DFT results

a regular Si-Si bond adjacent to the SiO₂-on-relaxed-Si₀.₇₅Ge₀.₂₅(001) interface (0.7 Å into the Si0.75Ge0.25 from interface 2, at a site bonded to 1 O + 3 Si) was studied in HISS (remark: one site in one model; shallow levels aren't counted), where its q (E_VBM ≤ EF ≤ E_CBM, Si₀.₇₅Ge₀.₂₅) equals 0.00 e.